Simulation summary

interstitial oxygen in amorphous gallium zinc oxide (Ga:Zn = 1:2), charge 0, as a peroxide ion, with O bonded to Ga at 1.97 Å, Zn at 2.29 Å, and O bonded to Zn at 2.05 Å, Ga at 2.11 Å, Zn at 2.21 Å by DFT (r2SCAN) (remark: a learned potential made the glass) => O–O bond length 1.477 angstrom, highest harmonic frequency from a partial Hessian of the defect atoms only 892 cm^-1, mean atoms-in-molecules (AIM) charge of that oxygen -0.71 e